formula	system	method	remark	result
amorphous SiO2 with 4.1 OH per nm²	reaction O-[C5H13O2Si]* + MoCl5 → O-MoCl4* + [C5H13O2Si]Cl at a full inhibitor layer of trimethoxy(propyl)silane (bound by Si(nPr)(OMe)3 + H* → SiC5H13O2* + CH4O; 2.8 per nm²), less one molecule per cell,, 1.45 nm² cell	HSE06-D3(BJ)//r2SCAN+rVV10	not checked against measurements; one patch of a glass that a learned potential made; the slab has a lower form	apparent activation energy relative to the separated reactants 1.37 eV; activation barrier from the adsorbed state 2.59 eV; reaction energy to the adsorbed products, relative to the separated reactants -0.37 eV; energy of the separated products relative to the separated reactants 0.08 eV
low-density a-InGaZnO4 model with ρ = 5.24 g·cm⁻³	O atom (bonded to 3 In and 1 Zn; 3.58 Å from the defect) at interstitial H (charge -1; as H on metal; nearest metals In at 1.8 Å, In at 2.9 Å, Zn at 3.3 Å, In at 3.4 Å and Zn at 3.5 Å)	DFT-r2SCAN	such values missed their lab check; a learned potential made the glass; usually not the lowest form at this charge	¹⁷O C_Q 2.95 MHz; EFG tensor asymmetry 0.16